First-principles data

Compound  Case  Method  Remark  H/D KIE for the forward step at 125 °C  H/D KIE for the forward step at 400 °C
near-interface Si dangling-bond defect (two Ge neighbors, one O neighbor) in HfO₂/SiO₂/strained Si₀.₇₅Ge₀.₂₅(001) (lattice-matched in plane to Si)  0.4 Å into the Si0.75Ge0.25 from interface 4, the lower (001) face of Si0.75Ge0.25 against SiO2, total charge 0, reaction: Si-H + H2S → Si-SH + H2  r²SCAN + harmonic transition-state theory  one path at one site in one model; only H's modes are counted; no tunnelling; not checked against measurements  2.2  1.6
Si dangling-bond defect of the Si_2O≡Si type near the interface of HfO₂ on Si(001)  0.4 Å into the Si from interface 1, the upper (001) face of Si against HfO2, total charge 0, reaction: Si-F + H2O → Si-OH + HF  r²SCAN + harmonic transition-state theory  one path at one site in one model; an end point may not be fully relaxed; more than one step, with one saddle converged; only H's modes are counted; no tunnelling; not checked against measurements  1.9  1.6
•Si≡Si3 defect near the Al₂O₃/Si(001) interface  0.5 Å into the Si from interface 2, the lower (001) face of Si against Al2O3, total charge 0, reaction: Si-H + H2O → Si-OH + H2  r²SCAN + harmonic transition-state theory  one path at one site in one model; the reactants have a lower arrangement; only H's modes are counted; no tunnelling; not checked against measurements  4.2  2.5
oxygen vacancy near the SiO₂/Si(001) interface  0.1 Å into the Si from interface 1, total charge +1, reaction: Si-H-Si → Si-Si + H on a nearby anion  r²SCAN + harmonic transition-state theory  one path at one site in one model; more than one step, with one saddle converged; only H's modes are counted; no tunnelling; not checked against measurements  2.8  1.9